Crystal  Space group  Case  Theory  Result
NaSc2LiO4  C2/m  -  SevenNet-0 (machine-learned potential)  Voigt–Reuss–Hill shear modulus 54.71 GPa; Hill-averaged Young's modulus 138.5 GPa
ScAlN2  R-3m  keeping the InAlN2 lattice  PBEsol  Voigt–Reuss–Hill shear modulus 119.0 GPa; Hill-averaged Young's modulus 291.1 GPa; elastic constant C11 395.0 GPa; elastic constant C12 99.43 GPa; elastic constant C13 36.72 GPa